Calculations on 1T-hafnium(IV) selenide (P-3m1) with DFT-HSE06 yield a computed E_gap of 1.16 eV. In experiments on HfSe2 (P-3m1), the band gap is 1.13 eV (n-type).
With r2SCAN+rVV10, we obtain for Hf5Sn3 (P63/mcm) an Ep,mid/Ep,max of the three principal plasma energies of 0.65, a solar-weighted absorptance of a planar surface of 48 %, a daylight transmittance at a film thickness of 10 nm of 20 %, a plasmonic quality factor −ε1/ε2 at 633 nm of 0.00, a reflectivity R(λ = 633 nm) of 53 % and a ΔR between polarizations at 633 nm of 10 points.